Computed values

- orthorhombic SrCeO3, temperature: 600: Boltzmann equation in the hybrid HSE06 mean ratio of phonon linewidth to phonon frequency at 600 K from the Boltzmann equation with HSE06 force constants 12.34 %
- CrTi2O5 (P-1, triclinic), temperature: 600: Boltzmann equation in the hybrid HSE06 mean ratio of phonon linewidth to phonon frequency at 600 K from the Boltzmann equation with HSE06 force constants 2.76 %, off-diagonal share of the lattice thermal conductivity at 600 K in an HSE06 BTE calculation 13.12 %